DFT results

We ran PET-OMat-S (machine-learned potential) on Fe₅CoNi₄ intermetallic (space group C2/m, No. 12) (remark: without LO-TO splitting) and found that its highest-frequency Γ mode without LO–TO splitting is 283 1/cm.
When the lutetium tantalum oxide LuTaO₄ (space group P4̄m2, No. 115) is calculated with PET-OMAD-S+D3(BJ) (machine-learned potential) (remark: without LO-TO splitting), the highest-frequency Γ mode without LO–TO splitting is 628 1/cm.